formula; system; functional; remark; in-plane IR intensity per cell (x + y) [km/mol]
amorphous SiO2 surface with 4.1 OH groups per nm²; "band of the Si-O stretch of OH bonded to Si (mixed with the motion of the slab's own bonds; 4 modes per cell) at the reacting site before the step O-H* + SiH3(NiPr2) → O-SiH3* + HNiPr2, cell covering 1.5 square nanometres"; PBEsol; "not checked against measurements; one small patch, and a learned potential made the glass; rough, from few k-points"; 410